{"compound": "CsRbHg₃Sn₂S₈", "space_group": "P1", "method": "PBEsol", "average electron effective mass [m_e]": 0.29}